DFT results

When calcium incorporated on the aluminum sublattice in alpha-AlF₃ is calculated with DD-RSH-CAM (remark: this method missed its lab check on levels), the free-to-bound emission linewidth at 300 K (electron capture in charge state 0) is 1.15 eV. We ran one-shot HSE06 on r2SCAN+rVV10 orbitals and geometries on a free-standing (001) film of 6 cation layers cut from monoclinic (P21/c) ZrO2 (2×1 cell, bare, doped with 2 Ga for Zr and 1 O vacancy per 54 Å² cell, dopants in the middle layers) (remark: not checked against measurements; the doped film is only metastable) and found that its E_sol(Ga) per Ga, β-Ga₂O₃ absorbed, monoclinic ZrO₂ expelled is 0.935 eV per Ga. When a free-standing (111) slab, 2.97 nm thick, of TaC in #225 (conduction along [1-21] at 300 K, 23 layers of atoms, each face ending in tantalum) is calculated with PBEsol + non-self-consistent spin-orbit coupling on rescaled r2SCAN geometries (remark: not checked against measurements), the ballistic conductance per unit width is 21.3 G₀/nm, the area-specific ballistic conductance G_bal/A is 0.558 ×10¹⁵ S/m², the (G_bal/A)/(G_bal/A)_bulk is 0.502 and the electrical conductivity normalized to the bulk value for the same constant relaxation time is 0.321. When the recoil ejection of Ge from the surface of fluorinated rutile GeO2(110), with 5.6 terminal F and 5.6 bridging F per nm² (kick along the outward normal to Ge, 4 Ge-O and 2 Ge-F bonds to the surface, 1.96 Å below the highest atom, 1.07 nm² cell at 0 K) is calculated with PBEsol on r2SCAN geometries (remark: not checked against measurements), the unrelaxed removal energy of neutral Ge (all atoms fixed) is 16.04 eV. We ran LAK on r2SCAN geometries on an O atom (bonded to 3 In and 1 Zn; 3.14 Å from the defect) at interstitial H (charge -1; as H on metal; nearest metals In at 1.8 Å, In at 1.8 Å, In at 3.2 Å, In at 3.5 Å and In at 3.6 Å) in non-crystalline In-Zn oxide of metal composition In:Zn = 2:1 (remark: such values missed their lab check; a learned potential made the glass; usually not the lowest form at this charge; includes a lasting rearrangement of the glass; the sign means little, as η is near 1) and found that its ¹⁷O NMR quadrupolar coupling parameter C_Q is -1.62 MHz. We ran HSE06-D3(BJ)//r2SCAN+rVV10 on the etch step (*Ge)GeF3 + F(g) → *Ge• + GeF4(g) (F• breaking the last Ge-Ge back bond; once the site has reacted with 2 HF) on Ge(111) with a full layer of H, one on each top Ge atom (1.25 nm² supercell) (remark: this method missed its lab check on barriers; its electronic state is in doubt; no saddle was found; semilocal DFT tends to lower or remove radicals' barriers) and found that its largest cumulative energy rise from any state to a later one on the reaction and desorption pathway is 0.32 eV. We ran LAK on r2SCAN geometries on an O atom (bonded to 4 In at 2.16 to 2.20 Å) in amorphous In2O3 (defect-free, quenched sample 6) (remark: such values missed their lab check; a learned potential made the glass) and found that its ¹⁷O NMR quadrupolar coupling parameter C_Q is 1.10 MHz. When the transition state in the aqueous cleavage of the Ge-Ge bond of GeH3-GeH3 (a cluster model of germanium) by HF2⁻ with NH4⁺ (3 further explicit waters, etchant at 1 mol/L, its parts already together, direct path with no adduct; at this point: Ge-F forms, Ge-Ge breaks and H transfer) is calculated with B3LYP-D4/C-PCM, the distance between the central Ge and the leaving Ge is 3.520 Å, the magnitude of the imaginary vibrational frequency is 566 cm⁻¹, the germanium–fluorine separation along the forming bond is 1.847 Å and the ∠(forming bond, bond to LG) is 173 °.